Simulation summary

Calculations on the recoil ejection of HfCl from the surface of aminated monoclinic HfO2(001), with 3.8 bridging NH2 and 3.8 bridging OH per nm², then modified (NH2 replaced by Cl: 0.9 per nm²) (single trajectory, 17.14 eV kick to the whole HfCl group along the outward normal (5 Hf-O surface bonds, Hf 2.54 Å below the topmost atom), 1.06 nm² cell at 0 K, fragment taken as the kicked atoms with the ligands they carried, less any lost on the way) with r²SCAN molecular dynamics (remark: may be off, as the trajectory didn't conserve energy well) yield an upward displacement of the departing fragment at t = 13.3 fs of 0.51 Å, an upward displacement of the departing fragment at t = 26.8 fs of 1.00 Å, an upward displacement of the departing fragment at t = 43.3 fs of 1.55 Å, an upward displacement of the departing fragment at t = 58.3 fs of 2.00 Å, an upward displacement of the departing fragment at t = 77.8 fs of 2.53 Å and an upward displacement of the departing fragment at t = 97.3 fs of 3.00 Å.